DFT results

Task: estimate the r2SCAN result for ErMoN$_{2}$ (space group #62).
Answer: formation energy -1.38 eV per atom

Task: estimate the HSEsol result for Mg7Cd24ZnTe32 (space group Fmm2).
Answer: formation energy -0.64 eV per atom